LDA predicts that CaGe3Ir [I4mm, #107] has a mean density of states in a window of roughly ±0.2 eV centred on EF of 0.335 states/eV per atom.
v2-sregTM gives KGeTaO5 [C2/c] a reciprocal of the direction-averaged inverse hole effective mass of 2.438 m₀.